Relaxed structures from a DFT study of the N-terminated rock-salt TaN(111) / fcc Al(111) junction

They can include metastable forms and reference structures, such as a clean host or a free molecule. Learned potentials proposed many of the starting structures, and made any amorphous part.

The stack (Al80N52Ta52), relaxed in r2SCAN under constraints:
184
Lattice="11.2539 0 0 -5.627 9.7462 0 0 0 34" pbc="T T F"
Ta 1.731 0.5 6.5
Ta 9.955 1.25 6.5
Ta 6.925 1.999 6.5
Ta 3.896 2.749 6.5
Ta 0.866 3.499 6.5
Ta -2.164 4.248 6.5
Ta 6.06 4.998 6.5
Ta 3.03 5.748 6.5
Ta 0 6.497 6.5
Ta -3.03 7.247 6.5
Ta 5.194 7.997 6.5
Ta 2.164 8.747 6.5
Ta -0.866 9.496 6.5
N 6.493 0.25 7.762
N 3.463 1 7.762
N 0.433 1.749 7.762
N 8.657 2.499 7.762
N 5.627 3.249 7.762
N 2.597 3.998 7.762
N -0.433 4.748 7.762
N 7.791 5.498 7.762
N 4.761 6.248 7.762
N 1.731 6.997 7.762
N -1.299 7.747 7.762
N -4.328 8.497 7.762
N 3.896 9.246 7.762
Ta 0 0 9.024
Ta 8.224 0.75 9.024
Ta 5.194 1.499 9.024
Ta 2.164 2.249 9.024
Ta -0.866 2.999 9.024
Ta 7.358 3.749 9.024
Ta 4.328 4.498 9.024
Ta 1.299 5.248 9.024
Ta -1.731 5.998 9.024
Ta 6.493 6.747 9.024
Ta 3.463 7.497 9.024
Ta 0.433 8.247 9.024
Ta -2.597 8.996 9.024
N 3.993 2.814 10.216
N -2.211 4.087 10.229
N 0.042 6.478 10.216
N 5.193 7.876 10.209
N 1.712 0.34 10.268
N 9.942 1.387 10.293
N 7.02 2.011 10.258
N 0.786 3.63 10.282
N 6.007 4.947 10.304
N 3.019 5.767 10.325
N -3.01 7.396 10.299
N 2.071 8.744 10.312
N -0.864 9.505 10.319
Ta 3.959 9.255 11.339
Ta 0.577 1.79 11.446
Ta 7.889 5.554 11.38
Ta 3.346 1.117 11.484
Ta -0.642 4.846 11.526
Ta 5.656 3.115 11.629
Ta 2.595 3.855 11.566
Ta -1.208 7.682 11.616
Ta 6.468 0.434 11.697
Ta 4.794 6.334 11.749
Ta 1.563 7.015 11.729
Ta -4.513 8.431 11.662
Ta 8.671 2.536 11.774
N 4.34 4.483 12.73
N 1.207 5.2 12.716
N 3.404 7.561 12.717
N -0.011 0.107 12.799
N 8.287 0.631 12.765
N -0.723 3.024 12.756
N 7.278 3.912 12.767
N -2.683 9.033 12.765
N 4.989 1.401 12.885
N 2.093 2.176 12.926
N -1.857 6.069 12.911
N 6.664 6.664 12.861
N 0.368 8.448 12.876
Ta 6.887 2.025 13.944
Ta 9.845 1.328 14.029
Ta -2.204 4.182 13.988
Ta 0.064 6.571 14.022
Ta 5.161 7.93 13.989
Ta 3.891 2.834 14.056
Ta 0.826 3.642 14.107
Ta 5.912 5.092 14.113
Ta 2.181 8.655 14.101
Ta 1.73 0.548 14.328
Ta -3.107 7.212 14.335
Ta -0.825 9.512 14.336
N 3.43 0.998 15.145
N 2.553 3.979 15.107
N -1.358 7.772 15.098
N -4.365 8.542 15.096
N 3.886 9.281 15.141
N 6.536 0.252 15.219
N 0.393 1.821 15.185
N 8.647 2.515 15.197
N 5.577 3.247 15.173
N -0.478 4.781 15.169
N 7.711 5.471 15.234
N 4.737 6.282 15.2
N 1.691 7.034 15.198
Ta 2.988 5.746 15.832
Al 5.763 2.89 17.039
Al -0.829 4.856 17.043
Al 4.162 9.523 17.005
Al 6.919 0.232 17.108
Al 0.258 2.1 17.095
Al 8.643 2.513 17.119
Al 7.535 5.173 17.125
Al 3.054 2.455 18.1
Al -2.473 7.352 18.13
Al 0.25 7.367 18.078
Al 5.89 7.383 18.077
Al -4.022 9.737 18.146
Al 4.431 0.109 18.156
Al 1.637 4.812 18.164
Al 4.514 4.977 18.158
Al 3.002 7.398 18.18
Al 7.309 1.669 20.25
Al 8.706 4.071 20.234
Al 10.101 1.661 20.261
Al 1.626 1.654 20.414
Al 4.493 1.677 20.428
Al 0.208 4.07 20.371
Al 3.067 4.082 20.403
Al 5.933 4.058 20.357
Al -1.132 6.516 20.413
Al 4.511 6.54 20.406
Al 7.331 6.481 20.384
Al 1.653 6.551 20.403
Al 0.284 9.014 20.406
Al 3.089 9.028 20.388
Al 5.882 8.968 20.428
Al -2.545 8.966 20.476
Al 0.271 0.864 22.732
Al 3.097 0.864 22.729
Al 5.925 0.864 22.725
Al 8.723 0.875 22.713
Al -1.141 3.287 22.705
Al 1.681 3.302 22.716
Al 4.512 3.301 22.723
Al 7.334 3.285 22.7
Al -2.529 5.714 22.72
Al 0.281 5.724 22.723
Al 3.096 5.736 22.713
Al 5.916 5.722 22.722
Al -3.941 8.155 22.731
Al -1.115 8.163 22.725
Al 1.696 8.173 22.719
Al 4.497 8.168 22.733
Al 1.71 0.048 25.039
Al 4.523 0.048 25.039
Al 7.337 0.048 25.039
Al 10.15 0.048 25.039
Al 0.303 2.484 25.039
Al 3.117 2.484 25.039
Al 5.93 2.484 25.039
Al 8.744 2.484 25.039
Al -1.103 4.921 25.039
Al 1.71 4.921 25.039
Al 4.523 4.921 25.039
Al 7.337 4.921 25.039
Al -2.51 7.357 25.039
Al 0.303 7.357 25.039
Al 3.117 7.357 25.039
Al 5.93 7.357 25.039
Al 1.71 1.672 27.352
Al 4.523 1.672 27.352
Al 7.337 1.672 27.352
Al 10.15 1.672 27.352
Al 0.303 4.109 27.352
Al 3.117 4.109 27.352
Al 5.93 4.109 27.352
Al 8.744 4.109 27.352
Al -1.103 6.545 27.352
Al 1.71 6.545 27.352
Al 4.523 6.545 27.352
Al 7.337 6.545 27.352
Al -2.51 8.982 27.352
Al 0.303 8.982 27.352
Al 3.117 8.982 27.352
Al 5.93 8.982 27.352

The stack (Al80N52Ta52), relaxed in r2SCAN under constraints:
184
Lattice="11.2539 0 0 -5.627 9.7462 0 0 0 34" pbc="T T F"
Ta 1.731 0.5 6.5
Ta 9.955 1.25 6.5
Ta 6.925 1.999 6.5
Ta 3.896 2.749 6.5
Ta 0.866 3.499 6.5
Ta -2.164 4.248 6.5
Ta 6.06 4.998 6.5
Ta 3.03 5.748 6.5
Ta 0 6.497 6.5
Ta -3.03 7.247 6.5
Ta 5.194 7.997 6.5
Ta 2.164 8.747 6.5
Ta -0.866 9.496 6.5
N 6.493 0.25 7.762
N 3.463 1 7.762
N 0.433 1.749 7.762
N 8.657 2.499 7.762
N 5.627 3.249 7.762
N 2.597 3.998 7.762
N -0.433 4.748 7.762
N 7.791 5.498 7.762
N 4.761 6.248 7.762
N 1.731 6.997 7.762
N -1.299 7.747 7.762
N -4.328 8.497 7.762
N 3.896 9.246 7.762
Ta 0 0 9.024
Ta 8.224 0.75 9.024
Ta 5.194 1.499 9.024
Ta 2.164 2.249 9.024
Ta -0.866 2.999 9.024
Ta 7.358 3.749 9.024
Ta 4.328 4.498 9.024
Ta 1.299 5.248 9.024
Ta -1.731 5.998 9.024
Ta 6.493 6.747 9.024
Ta 3.463 7.497 9.024
Ta 0.433 8.247 9.024
Ta -2.597 8.996 9.024
N 0.838 3.541 10.241
N -1.998 4.286 10.227
N 5.191 7.894 10.234
N -0.976 9.621 10.218
N 1.776 0.381 10.272
N 9.995 1.385 10.274
N 6.954 1.841 10.278
N 3.786 2.741 10.294
N 5.999 5.146 10.296
N 3.121 5.764 10.285
N 0.012 6.406 10.255
N -3.063 7.265 10.286
N 2.073 8.677 10.294
Ta 5.666 3.255 11.308
Ta 3.881 9.307 11.309
Ta -1.191 7.816 11.437
Ta 0.611 1.764 11.534
Ta 8.574 2.633 11.514
Ta 7.847 5.294 11.521
Ta 6.297 0.154 11.592
Ta 2.509 4.075 11.619
Ta 1.691 6.843 11.61
Ta -0.383 4.716 11.715
Ta -4.564 8.491 11.683
Ta 3.396 0.821 11.753
Ta 4.75 6.36 11.771
N 11.097 0.094 12.747
N 8.13 0.785 12.69
N 5.192 1.575 12.695
N -0.859 2.899 12.729
N 4.388 4.445 12.682
N -1.742 6.064 12.686
N 3.362 7.646 12.723
N -2.662 8.861 12.652
N 2.196 2.248 12.833
N 7.225 3.715 12.768
N 6.637 6.651 12.797
N 0.483 8.193 12.792
N 1.429 5.294 12.96
Ta 0.823 3.582 14.015
Ta -0.048 6.424 13.985
Ta 5.179 7.96 13.988
Ta 3.823 2.771 14.073
Ta 5.981 5.111 14.149
Ta -3.077 7.352 14.148
Ta 10.054 1.252 14.171
Ta 6.914 2.088 14.159
Ta 2.165 8.684 14.203
N 5.608 3.259 15.026
N 3.821 9.32 15.031
N 6.519 0.307 15.081
N 8.627 2.519 15.066
N -0.445 4.756 15.138
N 7.759 5.532 15.111
N -1.322 7.754 15.069
N -4.358 8.532 15.112
N 3.508 1.032 15.201
N 0.398 1.777 15.159
N 2.617 3.932 15.172
N 4.691 6.254 15.171
N 1.669 7.068 15.176
Ta -2.19 4.29 15.825
Ta -0.788 9.449 15.847
Ta 1.719 0.521 15.861
Ta 2.939 5.729 15.851
Al 2.544 3.676 18.137
Al 6.708 1.11 18.239
Al 3.907 1.21 18.222
Al 5.369 3.597 18.233
Al -3.044 8.514 18.189
Al 9.538 1.152 18.335
Al -0.325 3.623 18.283
Al -1.675 6.033 18.269
Al 1.185 6.042 18.287
Al 6.829 6.049 18.278
Al 4.055 6.075 18.349
Al 2.612 8.466 18.321
Al 5.413 8.525 18.288
Al 1.087 1.256 18.408
Al 8.125 3.542 18.354
Al -0.219 8.419 18.365
Al 2.567 0.363 20.584
Al 5.361 0.368 20.599
Al 1.149 2.826 20.647
Al 3.947 2.814 20.598
Al 6.751 2.781 20.642
Al 9.575 2.797 20.646
Al -0.268 5.23 20.61
Al 2.563 5.234 20.591
Al 8.178 5.228 20.617
Al -1.669 7.676 20.615
Al 6.783 7.69 20.633
Al 8.16 0.36 20.671
Al 10.988 0.358 20.663
Al 5.374 5.228 20.651
Al 1.161 7.656 20.66
Al 3.972 7.667 20.665
Al -1.664 9.31 22.949
Al -0.248 1.994 22.977
Al 2.563 1.991 22.961
Al 5.362 1.99 22.959
Al 8.183 1.998 22.978
Al -1.66 4.433 22.955
Al 1.157 4.44 22.962
Al 3.96 4.434 22.958
Al 6.789 4.429 22.971
Al -3.058 6.869 22.962
Al -0.255 6.866 22.968
Al 2.561 6.858 22.966
Al 5.381 6.866 22.978
Al -4.464 9.311 22.958
Al 1.136 9.305 22.971
Al 3.966 9.303 22.98
Al 1.163 1.191 25.292
Al 3.976 1.191 25.292
Al 6.789 1.191 25.292
Al 9.603 1.191 25.292
Al -0.244 3.627 25.292
Al 2.569 3.627 25.292
Al 5.383 3.627 25.292
Al 8.196 3.627 25.292
Al -1.651 6.064 25.292
Al 1.163 6.064 25.292
Al 3.976 6.064 25.292
Al 6.789 6.064 25.292
Al -3.058 8.5 25.292
Al -0.244 8.5 25.292
Al 2.569 8.5 25.292
Al 5.383 8.5 25.292
Al 2.569 0.379 27.605
Al 5.383 0.379 27.605
Al 8.196 0.379 27.605
Al 11.01 0.379 27.605
Al 1.163 2.815 27.605
Al 3.976 2.815 27.605
Al 6.789 2.815 27.605
Al 9.603 2.815 27.605
Al -0.244 5.252 27.605
Al 2.569 5.252 27.605
Al 5.383 5.252 27.605
Al 8.196 5.252 27.605
Al -1.651 7.688 27.605
Al 1.163 7.688 27.605
Al 3.976 7.688 27.605
Al 6.789 7.688 27.605

The stack (Al80N52Ta52), relaxed in r2SCAN under constraints:
184
Lattice="11.2539 0 0 -5.627 9.7462 0 0 0 34" pbc="T T F"
Ta 1.731 0.5 6.5
Ta 9.955 1.25 6.5
Ta 6.925 1.999 6.5
Ta 3.896 2.749 6.5
Ta 0.866 3.499 6.5
Ta -2.164 4.248 6.5
Ta 6.06 4.998 6.5
Ta 3.03 5.748 6.5
Ta 0 6.497 6.5
Ta -3.03 7.247 6.5
Ta 5.194 7.997 6.5
Ta 2.164 8.747 6.5
Ta -0.866 9.496 6.5
N 6.493 0.25 7.762
N 3.463 1 7.762
N 0.433 1.749 7.762
N 8.657 2.499 7.762
N 5.627 3.249 7.762
N 2.597 3.998 7.762
N -0.433 4.748 7.762
N 7.791 5.498 7.762
N 4.761 6.248 7.762
N 1.731 6.997 7.762
N -1.299 7.747 7.762
N -4.328 8.497 7.762
N 3.896 9.246 7.762
Ta 0 0 9.024
Ta 8.224 0.75 9.024
Ta 5.194 1.499 9.024
Ta 2.164 2.249 9.024
Ta -0.866 2.999 9.024
Ta 7.358 3.749 9.024
Ta 4.328 4.498 9.024
Ta 1.299 5.248 9.024
Ta -1.731 5.998 9.024
Ta 6.493 6.747 9.024
Ta 3.463 7.497 9.024
Ta 0.433 8.247 9.024
Ta -2.597 8.996 9.024
N 1.678 0.454 10.201
N 6.83 1.985 10.214
N 3.864 2.612 10.197
N -0.009 6.512 10.211
N -3 7.233 10.196
N 2.113 8.589 10.25
N -0.798 9.468 10.202
N 10.083 1.312 10.254
N 0.813 3.541 10.313
N -2.082 4.372 10.305
N 6.231 5 10.263
N 2.847 5.889 10.316
N 5.156 8.121 10.284
Ta 4.751 6.213 11.341
Ta 8.572 2.564 11.412
Ta 5.506 3.295 11.411
Ta 2.806 4.021 11.487
Ta 3.715 9.452 11.505
Ta 6.624 0.248 11.581
Ta -1.447 7.877 11.615
Ta -4.244 8.417 11.597
Ta 0.548 1.708 11.664
Ta 7.852 5.683 11.684
Ta -0.383 4.659 11.872
Ta 1.809 7.061 11.921
N -1.635 6.021 12.538
N 0.409 8.287 12.507
N 2.166 2.318 12.602
N 1.328 5.261 12.562
N 3.577 7.574 12.627
N 5.38 1.591 12.687
N -0.917 2.939 12.711
N 7.256 3.795 12.659
N 4.369 4.554 12.701
N -2.623 9.113 12.682
N 8.195 0.917 12.844
N 6.379 6.775 12.769
N 5.566 9.745 12.753
Ta 3.534 1.117 13.23
Ta 5.97 5.009 13.908
Ta 10.052 1.36 14.069
Ta 5.051 8.106 14.091
Ta 6.907 1.959 14.199
N 8.637 2.477 15.132
N 5.643 3.325 15.084
N 4.749 6.321 15.057
N 3.818 9.31 15.071
N 3.409 1.066 15.208
N 7.678 5.388 15.177
N 6.309 0.48 15.329
N 0.411 1.735 15.262
N -0.494 4.728 15.337
N 1.719 7.162 15.331
N -1.502 7.716 15.321
N -4.519 8.52 15.262
N 2.718 4.072 15.499
Ta -2.293 4.174 15.999
Ta 3.136 5.93 16.019
Ta -3.266 7.166 15.961
Ta 2.115 8.998 16.029
Ta 1.688 0.427 16.143
Ta 4.122 2.789 16.136
Ta 0.888 3.5 16.05
Ta -0.044 6.571 16.051
Ta -0.942 9.398 16.319
Al 9.476 0.64 18.374
Al 6.749 0.727 18.401
Al 1.166 5.527 18.418
Al 6.852 5.694 18.405
Al -1.684 5.753 18.395
Al -2.959 8.329 18.426
Al 3.911 0.938 18.547
Al 2.416 3.135 18.52
Al -0.432 3.166 18.465
Al 5.428 3.236 18.531
Al 8.132 3.181 18.505
Al 2.71 7.897 18.491
Al -0.087 8.036 18.488
Al 5.451 8.047 18.482
Al 4.064 5.561 18.553
Al 0.966 0.784 18.714
Al -0.285 4.818 20.733
Al -1.655 7.275 20.739
Al 6.771 2.371 20.839
Al 9.56 2.368 20.807
Al 2.547 4.791 20.793
Al 8.175 4.849 20.763
Al 1.186 7.231 20.774
Al 3.975 7.224 20.838
Al 6.795 7.269 20.794
Al -3.059 9.695 20.842
Al -0.229 9.698 20.825
Al 2.55 9.675 20.762
Al 1.11 2.393 20.862
Al 3.956 2.392 20.852
Al 5.381 4.811 20.853
Al 5.324 9.662 20.893
Al -1.655 4.015 23.123
Al 1.147 4.021 23.144
Al -3.051 6.441 23.132
Al -0.255 6.441 23.117
Al 1.15 8.876 23.135
Al -0.259 1.579 23.17
Al 2.563 1.577 23.157
Al 5.375 1.574 23.155
Al 8.183 1.565 23.151
Al 3.963 4.016 23.158
Al 6.794 4.003 23.156
Al 2.554 6.44 23.153
Al 5.387 6.444 23.164
Al -4.463 8.881 23.157
Al -1.656 8.877 23.154
Al 3.944 8.872 23.17
Al 1.162 0.766 25.474
Al 3.976 0.766 25.474
Al 6.789 0.766 25.474
Al 9.602 0.766 25.474
Al -0.245 3.202 25.474
Al 2.569 3.202 25.474
Al 5.382 3.202 25.474
Al 8.196 3.202 25.474
Al -1.651 5.639 25.474
Al 1.162 5.639 25.474
Al 3.976 5.639 25.474
Al 6.789 5.639 25.474
Al -3.058 8.075 25.474
Al -0.245 8.075 25.474
Al 2.569 8.075 25.474
Al 5.382 8.075 25.474
Al 1.162 2.39 27.787
Al 3.976 2.39 27.787
Al 6.789 2.39 27.787
Al 9.602 2.39 27.787
Al -0.245 4.827 27.787
Al 2.569 4.827 27.787
Al 5.382 4.827 27.787
Al 8.196 4.827 27.787
Al -1.651 7.263 27.787
Al 1.162 7.263 27.787
Al 3.976 7.263 27.787
Al 6.789 7.263 27.787
Al -3.058 9.7 27.787
Al -0.245 9.7 27.787
Al 2.569 9.7 27.787
Al 5.382 9.7 27.787

The stack (Al80N52Ta52), relaxed in r2SCAN under constraints:
184
Lattice="11.2539 0 0 -5.627 9.7462 0 0 0 34" pbc="T T F"
Ta 1.731 0.5 6.5
Ta 9.955 1.25 6.5
Ta 6.925 1.999 6.5
Ta 3.896 2.749 6.5
Ta 0.866 3.499 6.5
Ta -2.164 4.248 6.5
Ta 6.06 4.998 6.5
Ta 3.03 5.748 6.5
Ta 0 6.497 6.5
Ta -3.03 7.247 6.5
Ta 5.194 7.997 6.5
Ta 2.164 8.747 6.5
Ta -0.866 9.496 6.5
N 6.493 0.25 7.762
N 3.463 1 7.762
N 0.433 1.749 7.762
N 8.657 2.499 7.762
N 5.627 3.249 7.762
N 2.597 3.998 7.762
N -0.433 4.748 7.762
N 7.791 5.498 7.762
N 4.761 6.248 7.762
N 1.731 6.997 7.762
N -1.299 7.747 7.762
N -4.328 8.497 7.762
N 3.896 9.246 7.762
Ta 0 0 9.024
Ta 8.224 0.75 9.024
Ta 5.194 1.499 9.024
Ta 2.164 2.249 9.024
Ta -0.866 2.999 9.024
Ta 7.358 3.749 9.024
Ta 4.328 4.498 9.024
Ta 1.299 5.248 9.024
Ta -1.731 5.998 9.024
Ta 6.493 6.747 9.024
Ta 3.463 7.497 9.024
Ta 0.433 8.247 9.024
Ta -2.597 8.996 9.024
N 1.722 0.51 10.228
N 6.939 2.064 10.187
N 3.891 2.653 10.219
N 0.803 3.402 10.232
N -2.166 4.149 10.207
N 6.021 4.866 10.204
N 3.082 5.863 10.24
N -0.088 6.431 10.196
N 9.975 1.251 10.269
N -3.036 7.41 10.302
N 5.26 8.069 10.285
N 2.368 8.768 10.271
N -0.971 9.54 10.275
Ta 2.586 4.028 11.317
Ta 6.564 0.277 11.363
Ta 7.752 5.518 11.371
Ta 1.593 7.036 11.411
Ta 4.953 6.216 11.467
Ta 8.516 2.517 11.631
Ta -1.086 7.683 11.668
Ta 3.924 9.124 11.749
Ta 3.624 1.119 11.789
Ta 0.421 1.909 11.77
Ta -4.192 8.527 11.888
N 0.034 0.057 12.498
N 2.179 2.266 12.512
N 5.293 1.576 12.615
N -0.911 3.03 12.642
N 7.418 3.786 12.625
N 1.443 5.307 12.645
N -1.736 6.032 12.572
N 6.536 6.809 12.562
N 3.42 7.465 12.643
N -2.484 9.072 12.56
N 8.261 0.666 12.691
N 4.191 4.654 12.672
N 0.528 8.346 12.738
Ta 5.614 3.391 13.215
Ta -0.392 4.83 13.21
Ta 3.013 5.72 14.192
Ta 1.897 9.053 14.169
N 1.761 7.138 15.008
N 5.504 3.369 15.153
N -0.405 4.905 15.199
N 4.693 6.156 15.178
N 3.766 9.211 15.204
N 6.521 0.457 15.3
N 2.467 4.219 15.267
N -4.417 8.577 15.348
N 7.833 5.58 15.413
N 3.441 1.099 15.455
N 0.321 1.795 15.487
N 8.633 2.514 15.505
N -1.227 7.941 15.533
Ta 5.075 7.927 15.919
Ta 0.189 6.676 16.033
Ta 9.857 1.148 16.111
Ta -3.028 7.366 16.141
Ta 4.866 0.025 16.332
Ta 1.726 0.578 16.278
Ta 3.703 2.902 16.278
Ta -2.148 4.286 16.252
Ta 6.1 5.1 16.28
Ta 6.807 2.299 16.394
Ta 0.908 3.499 16.389
Al 3.888 6.256 18.43
Al 1.027 6.031 18.548
Al -1.864 6.171 18.512
Al 6.582 6.49 18.532
Al 5.135 8.904 18.51
Al -0.665 3.744 18.639
Al 5.15 3.734 18.571
Al 7.77 3.871 18.601
Al 2.371 8.523 18.624
Al -3.181 8.759 18.592
Al 6.453 1.091 18.74
Al 3.748 1.333 18.68
Al 9.151 1.362 18.744
Al 0.864 1.489 18.708
Al 2.433 3.759 18.657
Al -0.348 8.411 18.689
Al 10.761 0.55 20.932
Al -0.47 5.394 20.88
Al 2.37 5.398 20.918
Al 5.153 5.444 20.889
Al 7.95 5.459 20.871
Al -1.862 7.84 20.916
Al 3.782 7.846 20.898
Al 6.559 7.908 20.866
Al 5.137 0.525 21.007
Al 7.94 0.511 21.013
Al 2.355 0.556 20.955
Al 0.93 2.977 21.006
Al 3.756 2.976 20.996
Al 6.527 2.993 20.963
Al 9.326 2.978 20.952
Al 0.971 7.795 20.966
Al -0.485 2.167 23.286
Al 2.338 2.163 23.289
Al 5.152 2.161 23.299
Al 7.961 2.175 23.296
Al -1.891 4.616 23.258
Al 0.925 4.609 23.278
Al 3.753 4.599 23.276
Al 6.563 4.608 23.263
Al -3.298 7.039 23.256
Al -0.487 7.03 23.277
Al 2.347 7.025 23.295
Al 5.164 7.033 23.261
Al -4.698 9.469 23.282
Al -1.895 9.463 23.293
Al 0.92 9.463 23.3
Al 3.75 9.467 23.292
Al 0.931 1.353 25.602
Al 3.745 1.353 25.602
Al 6.558 1.353 25.602
Al 9.372 1.353 25.602
Al -0.475 3.79 25.602
Al 2.338 3.79 25.602
Al 5.152 3.79 25.602
Al 7.965 3.79 25.602
Al -1.882 6.226 25.602
Al 0.931 6.226 25.602
Al 3.745 6.226 25.602
Al 6.558 6.226 25.602
Al -3.289 8.663 25.602
Al -0.475 8.663 25.602
Al 2.338 8.663 25.602
Al 5.152 8.663 25.602
Al 2.338 0.541 27.915
Al 5.152 0.541 27.915
Al 7.965 0.541 27.915
Al 10.779 0.541 27.915
Al 0.931 2.978 27.915
Al 3.745 2.978 27.915
Al 6.558 2.978 27.915
Al 9.372 2.978 27.915
Al -0.475 5.414 27.915
Al 2.338 5.414 27.915
Al 5.152 5.414 27.915
Al 7.965 5.414 27.915
Al -1.882 7.851 27.915
Al 0.931 7.851 27.915
Al 3.745 7.851 27.915
Al 6.558 7.851 27.915

The stack (Al77N52Ta52), relaxed in r2SCAN under constraints:
181
Lattice="11.2539 0 0 -5.627 9.7462 0 0 0 34" pbc="T T F"
Ta 1.731 0.5 6.5
Ta 9.955 1.25 6.5
Ta 6.925 1.999 6.5
Ta 3.896 2.749 6.5
Ta 0.866 3.499 6.5
Ta -2.164 4.248 6.5
Ta 6.06 4.998 6.5
Ta 3.03 5.748 6.5
Ta 0 6.497 6.5
Ta -3.03 7.247 6.5
Ta 5.194 7.997 6.5
Ta 2.164 8.747 6.5
Ta -0.866 9.496 6.5
N 6.493 0.25 7.762
N 3.463 1 7.762
N 0.433 1.749 7.762
N 8.657 2.499 7.762
N 5.627 3.249 7.762
N 2.597 3.998 7.762
N -0.433 4.748 7.762
N 7.791 5.498 7.762
N 4.761 6.248 7.762
N 1.731 6.997 7.762
N -1.299 7.747 7.762
N -4.328 8.497 7.762
N 3.896 9.246 7.762
Ta 0 0 9.024
Ta 8.224 0.75 9.024
Ta 5.194 1.499 9.024
Ta 2.164 2.249 9.024
Ta -0.866 2.999 9.024
Ta 7.358 3.749 9.024
Ta 4.328 4.498 9.024
Ta 1.299 5.248 9.024
Ta -1.731 5.998 9.024
Ta 6.493 6.747 9.024
Ta 3.463 7.497 9.024
Ta 0.433 8.247 9.024
Ta -2.597 8.996 9.024
N 0.75 3.633 10.225
N -2.979 7.359 10.248
N 1.766 0.391 10.307
N 10.041 1.179 10.291
N 6.798 2.111 10.279
N 4.028 2.767 10.262
N -2.135 4.226 10.311
N 6.023 4.807 10.287
N 2.963 5.729 10.322
N -0.014 6.501 10.293
N 5.186 8.114 10.284
N 2.231 8.594 10.283
N -0.915 9.482 10.314
Ta 6.628 0.247 11.388
Ta 0.576 1.843 11.431
Ta 7.712 5.586 11.399
Ta 4.847 6.253 11.389
Ta 8.625 2.314 11.462
Ta 2.54 3.824 11.469
Ta 3.442 1.146 11.619
Ta -0.399 4.771 11.732
Ta 1.636 6.981 11.743
Ta -1.348 7.655 11.718
Ta -4.338 8.351 11.702
Ta 3.841 9.24 11.722
Ta 5.612 3.224 11.832
N 0.056 0.086 12.643
N 7.483 3.758 12.699
N 5.237 1.337 12.801
N -0.924 2.914 12.762
N 4.22 4.55 12.8
N 1.47 5.184 12.815
N -1.881 5.803 12.822
N 3.495 7.355 12.779
N 0.329 8.387 12.785
N -2.598 9.095 12.779
N 8.088 0.791 12.906
N 2.072 2.218 12.919
N 6.415 6.567 12.888
Ta 9.977 1.076 14.033
Ta 3.862 2.699 14.014
Ta 0.786 3.562 14.029
Ta -0.027 6.446 13.955
Ta -3.004 7.229 13.971
Ta 5.156 8.072 14
Ta 2.099 8.668 13.99
Ta 1.589 0.369 14.097
Ta 6.784 2.099 14.135
Ta 6.08 4.82 14.098
Ta -2.354 4.142 14.196
Ta 3.067 5.739 14.228
Ta -0.921 9.466 14.181
N 6.406 0.208 15.202
N 3.38 0.954 15.175
N 0.383 1.711 15.153
N 8.631 2.396 15.203
N 2.534 4.006 15.192
N -0.51 4.67 15.156
N 7.787 5.451 15.226
N 4.746 6.243 15.194
N 1.71 6.949 15.191
N -1.318 7.723 15.182
N -4.336 8.437 15.199
N 3.817 9.186 15.2
N 5.46 3.21 15.341
Al 3.226 1.204 17.028
Al 0.362 1.722 17.027
Al 8.687 2.037 17.039
Al -0.506 4.607 17.036
Al 5.181 6.392 17.011
Al 6.342 0.074 17.056
Al 5.042 3.517 17.134
Al 2.242 3.972 17.055
Al 8.027 5.57 17.079
Al 1.596 7.018 17.058
Al -1.245 7.543 17.051
Al -4.103 8.435 17.059
Al 3.815 9.063 17.059
Al 1.656 0.635 19.217
Al 4.585 0.659 19.231
Al 10.14 0.776 19.243
Al 7.413 0.762 19.339
Al 0.28 3.179 19.317
Al 8.701 3.308 19.304
Al 1.626 5.526 19.293
Al 4.389 5.456 19.342
Al 3.005 7.921 19.315
Al -2.611 8.01 19.348
Al 0.253 8.03 19.315
Al 5.732 8.005 19.276
Al 3.123 3.023 19.374
Al -1.211 5.669 19.37
Al 5.957 3.086 19.495
Al 7.147 5.606 19.497
Al -1.147 2.338 21.622
Al 1.658 2.3 21.637
Al 4.449 7.185 21.644
Al -5.388 9.642 21.61
Al -2.561 9.635 21.615
Al 0.261 9.629 21.642
Al 3.076 9.629 21.635
Al 4.479 2.281 21.669
Al 7.331 2.318 21.683
Al 3.047 4.742 21.657
Al -2.567 4.773 21.678
Al 0.252 4.765 21.657
Al 5.842 4.75 21.707
Al -3.999 7.225 21.675
Al -1.16 7.213 21.674
Al 1.649 7.186 21.658
Al 0.252 1.509 23.94
Al 3.066 1.509 23.94
Al 5.879 1.509 23.94
Al 8.693 1.509 23.94
Al -1.154 3.945 23.94
Al 1.659 3.945 23.94
Al 4.472 3.945 23.94
Al 7.286 3.945 23.94
Al -2.561 6.382 23.94
Al 0.252 6.382 23.94
Al 3.066 6.382 23.94
Al 5.879 6.382 23.94
Al -3.968 8.818 23.94
Al -1.154 8.818 23.94
Al 1.659 8.818 23.94
Al 4.472 8.818 23.94
Al 1.659 0.696 26.253
Al 4.472 0.696 26.253
Al 7.286 0.696 26.253
Al 10.099 0.696 26.253
Al 0.252 3.133 26.253
Al 3.066 3.133 26.253
Al 5.879 3.133 26.253
Al 8.693 3.133 26.253
Al -1.154 5.569 26.253
Al 1.659 5.569 26.253
Al 4.472 5.569 26.253
Al 7.286 5.569 26.253
Al -2.561 8.006 26.253
Al 0.252 8.006 26.253
Al 3.066 8.006 26.253
Al 5.879 8.006 26.253
